{"formula": "gaseous LaCp2(SH)⁻", "case": "doublet, anion of: bis(cyclopentadienyl)(sulfanyl)lanthanum", "xc": "ωB97X-D3(BJ)", "highest Hirshfeld spin population on one cyclopentadienyl ligand": 0.11, "stockholder spin population of the HS ligand": 0.01}